{"formula": "monolayer CuAlP₂S₆ with a CuInP₂S₆-type structure", "case": "zero polar displacement, variable-cell relaxed", "xc": "DFT (PBEsol)", "remark": "not checked against measurements", "energy relative to the polar form [meV per 10-atom cell]": 109.09}
{"formula": "monolayer CuLaP₂S₆ with a CuInP₂S₆-type structure", "case": "antipolar ordering by rows (alternate rows reversed), polar-phase lattice", "xc": "DFT (r2SCAN)", "remark": "not checked against measurements", "energy relative to the polar form [meV per 10-atom cell]": -132.60}
{"formula": "monolayer CuGaP₂S₆ with a CuInP₂S₆-type structure", "case": "in a form with the mobile ion in the middle plane, moved towards the other metal, on the polar form's lattice", "xc": "DFT (r2SCAN)", "remark": "not checked against measurements", "energy relative to the polar form [meV per 10-atom cell]": 254.99}